* alpha-quartz SiO₂ in P3₂21, Oᵢ defect, defect charge -1, C1 point symmetry: r2SCAN minimum O-Si bond distance at the defect site 1.707 angstrom, total spin magnetic moment 1 μ_B